DFT-r2SCAN predicts that Ti2Pt2Ag in P4/mbm has a formation energy per atom of -0.7 eV per atom.

DFT-r2SCAN gives Pd6InBi in P4/mmm a formation energy per atom of -0.4 eV per atom.